Simulation summary

* ordered Hf0.5Zr0.5S2 (C2/m): r²SCAN+D3(BJ) mean spacing of the layers 5.851 Å
* ordered In0.75Ga0.25Se (Pm): PBE+D3(BJ) mean spacing of the layers 8.210 Å